When Mo substituting for Ti in Hf2TiC3 (P2/m) (1 in 4) is calculated with r2SCAN meta-GGA, the substitution energy is 1.72 eV. When O substituting for N (next to 4 Hf and 2 Zr) in ordered Hf0.5Zr0.5N (Pmma, #51) (substitution level 1/16) is calculated with MACE-MPA-0 (machine-learned potential), the substitution energy is -1.52 eV. We ran PW91 on Te substituting for S (site 2 of 3) in orthorhombic Cu2CdGeS4 (substitution level 1/16) (remark: doubtful: it includes the strain energy of another functional's geometry) and found that its substitution energy is 1.18 eV. When Te substituting for S in Ag3SBr (R3) (1 in 7) is calculated with r2SCAN meta-GGA, the substitution energy is 0.13 eV. We ran r2SCAN meta-GGA on Br substituting for Te (site 2 of 5) in SnGeSb2Te5 (Cm, #8) (substitution level 1/20) and found that its substitution energy is -0.84 eV. When Ag substituting for Cd in HCdOCl (P63mc, #186) (substitution level 1/8) is calculated with r2SCAN meta-GGA (remark: doubtful: it includes the strain energy of another functional's geometry), the substitution energy is 3.05 eV. When As substituting for Te (next to 3 W) in ordered W0.5Mo0.5Te2 (P-6m2, #187) (substitution level 1/16) is calculated with rVV10, the substitution energy is 0.53 eV. When C substituting for N in ZrNbN2 (P-6m2, #187) (substitution level 1/18) is calculated with r2SCAN meta-GGA, the substitution energy is 1.49 eV. We ran r2SCAN meta-GGA on Fe substituting for Co (site 2 of 2) in Co3Ni2Si10 (C2/m) (1 in 6) (remark: doubtful: it includes the strain energy of another functional's geometry) and found that its substitution energy is 0.89 eV. When Fe substituting for Co in IrCoCu2Al4 (Cmm2) (1 in 4) is calculated with r2SCAN meta-GGA, the substitution energy is 0.66 eV. When Cl substituting for Se in ordered ZnTe0.5Se0.5 (P-4m2, #115) (substitution level 1/8) is calculated with DFT (PBEsol) (remark: doubtful), the substitution energy is 1.11 eV. When Zn substituting for Mg (next to 1 S and 3 Te) in Mg3S2Te (P3m1, #156) (substitution level 1/12) is calculated with DFT (PBE), the substitution energy is 0.79 eV.